First-principles data

Crystal, Space group, System, Functional, Remark, Result
W₂C, "P-31m, #162", tungsten-site platinum, PBEsol on r2SCAN geometries, not checked against measurements, solution energy (against bulk Pt and bulk W) 1.46 eV
rhombohedral LaAlO₃, "R-3c, #167", aluminum-site molybdenum, DFT-HSE06, -, emission width at 300 K (electron capture at charge +2) 0.73 eV
GaAs, "F-43m, #216", "ordered alloy formed by replacing 1 out of every 8 As atoms with N, Ga₈As₇N (F-43m), uncharged cell, stretched in the [111] direction with all other strains free to relax", DFT-r2SCAN, -, distance between the Ga-N neighbours that the load stretches most (at 6.2% tensile strain) 2.405 Å
"β-Si₃N₄(0001) with 6.0 NH₂ and 6.0 NH groups per nm², Cl-substituted at 6.0 NH₂ sites per nm²", -, "one impact of a neutral 25 eV Ar atom, perpendicular impact on a slab at 0 K, lateral offsets of 0.08 Å from H lying 0.7 Å above the uppermost host atom and 0.49 Å from N lying 0.1 Å below it, depth positive below that atom", r2SCAN molecular dynamics, "one trajectory, not a mean", kinetic energy of the slab (at 35.9 fs) 5.44 eV; kinetic energy of the slab (at 44.3 fs) 11.40 eV; kinetic energy of the slab (at 87.8 fs) 6.43 eV; kinetic energy of the slab (at 123.7 fs) 5.54 eV; kinetic energy of the slab (at 169.5 fs) 7.60 eV; kinetic energy of the slab (at 199.6 fs) 5.38 eV
heavily doped GaSb (F-43m) with 3.12% substitution of Ga by Sn ([Sn] = 5.5×10²⁰ cm⁻³), -, "neutral dopants in a periodic supercell, lattice constants fixed at the undoped r2SCAN+rVV10 values, without SOC", LAK on r2SCAN geometries, not checked against measurements, energy of the conduction valley at L relative to the band edge (undoped host) 0.126 eV; change on doping in the energy of the conduction valley at L relative to the band edge -0.011 eV; energy of the conduction valley at 0.81 of the way from Γ to X relative to the band edge (undoped host) 0.455 eV; change on doping in the energy of the conduction valley at 0.81 of the way from Γ to X relative to the band edge -0.007 eV
"Si (001) (2×1 phase, H-capped elsewhere)", -, "band of the O-H stretch of OH bonded to Si (one mode per cell) at the reacting site after the step H2O(g) → OH* + H* (at the two atoms of one dimer (bare Si and bare Ge)), cell area 2.4 nm²", rev-vdW-DF2, the product may have lower forms, mean length of the stretching bonds 0.972 Å
N added to a regular Si-Si bond near the interface of SiO₂ on Si-strained Si₀.₅Ge₀.₅(001), -, "d_int = 1.6 Å (in Si₀.₅Ge₀.₅, from interface #1)", DFT-r2SCAN, one site in one model; a metastable level in HSE06; the defect moves or rebonds away from this site; its rebonding leaves an atom further out short of a bond; the same calculation in HSE06 missed its lab check, transition level above valence band of Si0.5Ge0.5 (+1/0) 0.39 eV
the gas-phase protolysis Rh(Me-amd)(CO)2 + HCOOH → Rh(HCOO)(CO)2 + HMe-amd, -, "HMe-amd: N,N'-dimethylacetamidine, Me-amd: N,N'-dimethylacetamidinate", ωB97M-V//ωB97X-D3(BJ), this method missed its lab check on transition metals' reaction enthalpies, Gibbs energy of reaction at 100 °C and 1 bar 6.5 kJ/mol; Gibbs energy of reaction at 200 °C and 1 bar 4.4 kJ/mol; Gibbs energy of reaction at 300 °C and 1 bar 2.2 kJ/mol; Gibbs energy of reaction at 400 °C and 1 bar -0.2 kJ/mol
elementary step C₂H₂* + O* → CHC* + OH* on Rh(100), -, -, harmonic transition-state theory on rev-vdW-DF2, this method missed its lab check on barriers, "log10 of the forward rate constant in s⁻¹ (200 °C, per site at unit coverages) 0.4; log10 of the forward rate constant in s⁻¹ (300 °C, per site at unit coverages) 2.6; log10 of the forward rate constant in s⁻¹ (400 °C, per site at unit coverages) 4.1; log10 of the backward rate constant in s⁻¹ (300 °C, per site at unit coverages) 3.0"
amorphous In-Ga-Zn oxide (In:Ga:Zn = 2:1:1), -, "mean spectrum of 8 random O atoms, defect-free, quenched sample 7, 1 eV broadening, energy scale calibrated to ZnO's measured peak", r2SCAN with a full core hole, not checked against measurements; a learned potential made the glass, peak cross-section of the O K-edge absorption (1st of 2 peaks) 0.92 Mb; peak cross-section of the O K-edge absorption (2nd of 2 peaks) 0.81 Mb
C, "Fd-3m, #227", "substitutional boron impurity neighboring a substitutional boron impurity, charge -1, spin 1/2, about D3d symmetry, nucleus: C with 4 C at 1.53 to 1.54 Å, 3.81 Å from the atom with the most spin, mean of 6 alike", DFT-HSE06, -, principal ¹³C hyperfine value (smallest in size) 3.03 MHz; principal ¹³C hyperfine value (middle in size) 3.14 MHz; principal ¹³C hyperfine value (largest in size) 5.98 MHz; core-polarization part of the isotropic ¹³C hyperfine coupling -0.68 MHz
wurtzite GaN, "P6₃mc, #186", "lithium at an interstitial site neighboring gallium-site cadmium, lowest-energy configuration for each charge state", HSEsol, not checked against measurements, lowest principal value of the elastic dipole (positive if it expands the crystal) (charge 0) 15.0 eV; middle principal value of the elastic dipole (positive if it expands the crystal) (charge 0) 15.8 eV; highest principal value of the elastic dipole (positive if it expands the crystal) (charge 0) 16.3 eV
reaction of H₃PO₄ with Ga(OH)₂(H₂O)–AsH₂ (model compound for GaAs) that cleaves the Ga–As linkage in aqueous solution, -, "explicit solvation by 4 further H2O, 1 mol dm⁻³ etchant, mechanism in which the metal first coordinates the new ligand", PBE0-D3(BJ)/SMD//B3LYP-D4, this method missed its lab check; includes the metal's uptake of water; the metal may hold too few waters, Gibbs energy of the product complex relative to the separated reactants (25 °C) -7.3 kJ/mol
TiO₂, "P4₂/mnm, #136", "brittle cleavage parallel to the (001) crystallographic plane, rutile structure, cleaved between atomic layers 1.48 Å apart, both surfaces terminated by Ti and O", HSE06 on r2SCAN geometries, not checked against measurements; may depend on the slab's thickness, "relaxed work of separation (both faces together, in the 1×1 cell) 3.07 J/m²"
monoclinic ZrO2, P21/c, "Ca on Zr's site next to Ta on Zr's site, charge -1", DFT-r2SCAN, "such values missed their lab check, which had only other elements", initial-state Zr 3d binding-energy shift from the perfect crystal (one atom 2.8 Å from the defect's centre) -0.19 eV; initial-state Zr 3d binding-energy shift from the perfect crystal (one atom 4.2 Å from the defect's centre) -0.36 eV; initial-state Zr 3d binding-energy shift from the perfect crystal (one atom 4.9 Å from the defect's centre) -0.31 eV
unpassivated germanium (100) in the p(2×2) tilted-dimer structure, -, "surface Ge atom (bonded to 3 Ge, and to C of the adsorbate; 0.4 Å below the adsorbate-free surface's top heavy atom) beside the adsorbed product of the step AlMe3 → AlMe2* + Me*, at a coverage of 0.78/nm²", r2SCAN+rVV10, the product may have lower forms, shortest bond length Ge-Ge 2.46 Å; longest bond length Ge-Ge 2.52 Å; bond length Ge-C (to the adsorbate) 1.97 Å
NiAl(110) (clean surface), -, "surface Al atom (bonded to 6 Ni and 4 Al, and to O of the adsorbate; 0.1 Å above the adsorbate-free surface's top heavy atom) beside intact adsorbed phenol, at a coverage of 1.08/nm²", RPBE ΔSCF on r2SCAN+rVV10 geometries, "its lab check passed, but had no case like this", core-level Al 2p3/2 binding-energy shift (relative to the substrate's own line) 0.30 eV
hydroxylated (101) face of α-cristobalite SiO₂ with 4.9 OH nm⁻² present as single silanols, -, "band of the antisymmetric deformation of CH3 bonded to C (2 modes per cell) at the reacting site after the step O-H* + Hf(MeCp)2Me(OMe) → O-Hf(MeCp)Me(OMe)* + MeCpH, cell area 1.6 nm²", rev-vdW-DF2, not checked against measurements; the product may have lower forms, "infrared intensity (per cell, field normal to the surface) 7.2 km/mol"
amorphous GaZnO_x (Ga/Zn = 2/1), -, "21 non-hydroxyl O atoms (those within 4 Å of the defect) at an O vacancy holding two H (charge +2; as one H on metal and a hydroxyl; the missing O was bonded to 2 Ga and 1 Zn; nearest metals Ga at 1.7 Å, Zn at 2.0 Å, Ga at 2.5 Å, Zn at 2.9 Å and Ga at 3.1 Å)", DFT-r2SCAN, "not checked against measurements; a learned potential made the glass; includes a lasting rearrangement of the glass; without the cell's charged background, about 0.2 eV higher per unit of positive charge", mean initial-state O 1s binding-energy shift (relative to the same atoms without the defect) 0.09 eV
monoclinic HfO2, P21/c, "W on Hf's site next to a vacancy of Hf, net spin 1 μB at charge -1 and 0 μB at charge -2", DD-r2SCAN, one charge is never the lowest (negative U); such values missed their lab check, "relaxation energy (charge -1, from the geometry of charge -2) 1.53 eV; Huang Rhys factor (charge -1, from the geometry of charge -2) 45; effective phonon energy (charge -1, along the -1/-2 configuration coordinate) 30 meV; relaxation energy (charge -2, from the geometry of charge -1) 1.64 eV; Huang Rhys factor (charge -2, from the geometry of charge -1) 43; effective phonon energy (charge -2, along the -1/-2 configuration coordinate) 34 meV"
amorphous GaZnO_x (Ga/Zn = 5/1), -, "O atom (bonded to 2 Ga and 1 Zn; 3.04 Å from the defect) at an O vacancy with one H 2.1 Å away (charge -1; as H on metal; the missing O was bonded to 3 Ga; the metals nearest to the vacant site are Ga at 1.5 Å, Ga at 1.7 Å, Ga at 2.5 Å, Ga at 3.5 Å and Zn at 3.5 Å)", DFT-r2SCAN, "not checked against measurements; a learned potential made the glass; metals trap two of the electrons; without the cell's charged background, about 0.2 eV higher per unit of positive charge; with the core hole its sign may differ", initial-state O 1s binding-energy shift (relative to its element's mean in the defect-free film) -0.68 eV; initial-state O 1s binding-energy shift (relative to the same atom without the defect) -0.47 eV
Mo₃Si, "Pm-3n, #223", molybdenum-site zirconium, optB86b-vdW on r2SCAN geometries, not checked against measurements, solution energy (against bulk Zr and bulk Mo) -0.15 eV
gas-phase silylation reaction Ru(CH₂CHCH₂)₂(cod) + SiH₄ ⟶ Ru(CH₂CHCH₂)(SiH₃)(cod) + CH₃CHCH₂, -, "cod: 1,5-cyclooctadiene", transition-state theory with Eckart tunneling on PBE0-D3(BJ)//ωB97X-D3(BJ), "not checked against measurements; part of the path wasn't followed, so the barrier may be higher", "log10 of the rate constant in cm³ molecule⁻¹ s⁻¹ (100 °C, high-pressure limit) -21.9; log10 of the rate constant in cm³ molecule⁻¹ s⁻¹ (200 °C, high-pressure limit) -20.0; log10 of the rate constant in cm³ molecule⁻¹ s⁻¹ (300 °C, high-pressure limit) -18.7; log10 of the rate constant in cm³ molecule⁻¹ s⁻¹ (400 °C, high-pressure limit) -17.8"
cubic BAs, -, "boron-site scandium, lowest-energy configuration for each charge state", DFT-r2SCAN, not checked against measurements, lowest principal value of the elastic dipole (positive if it expands the crystal) (charge 0) 1.1 eV; middle principal value of the elastic dipole (positive if it expands the crystal) (charge 0) 24.2 eV; highest principal value of the elastic dipole (positive if it expands the crystal) (charge 0) 24.2 eV
P-4m2 phase of GaAlAs₂ with sulfur substituted for 1.56% of its arsenic atoms (3.4×10²⁰ dopants per cm³), -, "non-SOC calculation, ordered alloy host at its undoped r2SCAN lattice constants, periodic neutral impurity array", TASK on r2SCAN geometries, not checked against measurements, "dopant scattering potential for electrons (rms matrix element times cell volume, between states 1.11 Å⁻¹ apart and 0.00 eV from the band edge) 140 eV Å³"
reaction Co(acac)2* → Co(CH3C(O)CHC(CH2)O)(acac)* + H* on Co/Si-terminated CoSi(100) precovered with 14.1 Si per nm², -, "1.56 nm² cell, acac: acetylacetonate", harmonic transition-state theory on optB88-vdW//rev-vdW-DF2, "the same calculation in rev-vdW-DF2 missed its lab check on clean surfaces' barriers; the surface itself rearranges; may be too fast, as any rise to the separated fragments isn't counted", log10 of the reaction probability per collision from the gas (300 °C) 0.0
H-covered Si(111), -, "reaction Cl(g) + H* → HCl(g) (abstraction by a radical) at a surface Si atom, 1.15 nm² cell", r2SCAN+rVV10, other bonds change too; the surface has already gained unpaired spins, zero-point correction to the adsorption energy before reaction 0.02 eV
amorphous InGaZnO4 with 6.9 OH per nm², -, "band of the Ga-O stretch of OH bonded to Ga (one mode per cell) at the reacting site after the step O-H* + O-ZnEt* → (O)2Zn* + C2H6 (earlier: ZnEt2 binds at O-H and loses Et as C2H6), 1.2 nm² cell", r2SCAN+rVV10, "such values missed their lab check in r2SCAN+rVV10; one small patch, and a learned potential made the glass; the product may have lower forms", harmonic wavenumber 613 cm-1
gaseous RuI(CO), -, name: carbonyliodoruthenium, binary-encounter-Bethe (BEB) theory on G0W0 levels//ωB97X-D3(BJ), not checked against measurements; a ground state's spin is unsure, "electron-impact ionization rate coefficient (Maxwellian electrons, kT = 2 eV) 9.6e-16 m³/s; electron-impact ionization rate coefficient (Maxwellian electrons, kT = 3 eV) 6e-15 m³/s; electron-impact ionization rate coefficient (Maxwellian electrons, kT = 5 eV) 3e-14 m³/s; electron-impact ionization rate coefficient (Maxwellian electrons, kT = 10 eV) 1.3e-13 m³/s"
alpha-Al2O3, R-3c, "Ta on Al's site, charge +1, spin 1/2, about C1 symmetry, nucleus: Al with 6 O at 1.85 to 1.98 Å, 3.59 Å from the atom with the most spin", r2SCAN on HSE06 geometries, -, quadrupole coupling eQVzz/h of ²⁷Al 1.67 MHz; net spin on the atom (in its Voronoi cell) 0.004 electrons
amorphous 2:1:3 indium-gallium-zinc oxide, -, "In atom (bonded to 6 O; 3.20 Å from the defect) at an O vacancy (charge +2; the missing O was bonded to 2 In and 1 Zn; nearest metals Zn at 2.1 Å, In at 2.4 Å, In at 2.8 Å, Zn at 3.1 Å and Zn at 3.1 Å)", DFT-r2SCAN, "such values missed their lab check, which had only other elements; a learned potential made the glass; includes a lasting rearrangement of the glass", quadrupole coupling C_Q of ¹¹⁵In 150 MHz; field-gradient asymmetry η 0.69
"(Ca, Hf)-codoped w-GaN with Ca on 16.7% and Hf on 16.7% of cation sites", -, "(0001)-oriented film at -2% epitaxial strain, biaxial, one Ga₃₂Ca₈Hf₈N₄₈ special quasirandom structure, uniform switching through the hexagonal layered (h-BN-type) phase", r2SCAN+rVV10, not checked against measurements, "switching barrier 418.0 meV per formula unit; energy of the reversed state relative to the start, with the dopants left in place -2.8 meV per formula unit; spontaneous polarization (half the charge switched along c) 124.3 μC/cm²"